Simulation summary

With r2SCAN, we obtain for amorphous InGaZnO₄ (quenching rate = 270 K/ps) with one O atom replaced by F (oxygen position formerly bound to one gallium (1.80 Å) and two indium atoms (2.16, 2.17 Å)) (remark: a learned potential made the glass; not checked against measurements; one site in one model; in a larger cell the conduction band may take its electrons) a (+/-) defect level below the bottom of the conduction band of -0.41 eV.

With HSE06 (relaxed in HSE06), we obtain for N on O's site in amorphous In-Ga oxide (In:Ga = 1:5) (at an O site originally bonded to Ga at 1.85 Å, Ga at 1.90 Å, Ga at 1.91 Å) (remark: a learned potential made the glass; not checked against measurements, and a related check on crystals missed; the RPA puts such levels lower in energy; one site in one model) a (+/-) defect level below the bottom of the conduction band of 1.66 eV.

Calculations on the N-for-O substitution in amorphous In-Ga oxide with 1 In to every 1 Ga (at an O site with original Ga–O bond lengths of 1.85, 1.88 and 2.04 Å) with r2SCAN (remark: a learned potential made the glass; not checked against measurements, and a related check on crystals missed; the RPA puts such levels lower in energy; one site in one model) yield a (+/-) defect level below the bottom of the conduction band of 0.33 eV.

With rev-vdW-DF2, we obtain for Be_B defect in a freestanding h-BN monolayer (remark: depends on the cell's size; the conduction band edge is a weakly bound state; such values missed their lab check) a (+/0) defect level below the bottom of the conduction band of 4.84 eV.